GGA-PBEsol run on cubic Rb2MnF6 finished: formation enthalpy = -2.7 eV per atom
GGA-PBE run on CuBiS2 (#62) (remark: doubtful: the k-points may have missed a band edge, or a crossing of bands) finished: electron effective mass = 0.48 m_0
GGA-PBEsol run on La3YO6 (#8), -2% isotropic strain within the (001) plane (remark: doubtful) finished: direction-averaged hole mass mh (harmonic mean) = 1.892 m_0
LAK run on TiWCo4 (#166) finished: magnetic moment = 1.2 μB/atom
PBE+U run on Co2SeO4F2 (#15) finished: length of lattice vector a = 15.34 Å, b-axis lattice constant = 5.372 Å, cell length c = 9.200 Å, angle between the a and c axes of the conventional cell = 126.7 degrees
rev-vdW-DF2 run on PtPdSe4 (P21/c), +1% biaxial strain in the (001) plane, other dimensions held finished: mean nearest-neighbour (NN) spacing = 2.456 Å, minimum first-shell distance around Se = 2.446 Å, longest Se bond length in the first coordination shell = 2.479 Å
GGA-PBEsol run on tetragonal ZrH2 finished: formation enthalpy = -0.7 eV per atom; vs expt.: formation enthalpy = -39 kcal/mol (298 K)
GGA-PBE run on RuMn3O8 (Pm), +1.6% uniaxial strain along [100] (remark: not the ground state; doubtful) finished: magnetic moment = 0.6 μB/atom
rev-vdW-DF2 run on Ta3Ge4Si2 (#5), sheared by +2.25% between the [010] and [001] axes finished: calculated band gap Eg = 0.0 eV
PBE0@PBE run on InGaAlP3 (#8), under uniaxial strain of +0.5% in the [010] direction finished: calculated smallest direct gap = 3.091 eV
GGA-PBE run on Tm3La2Co3Ga2 (#199) finished: volume = 21 Å^3/atom
HSE run on BaPbZr2O6 (#123) finished: calculated band gap Eg = 4.6 eV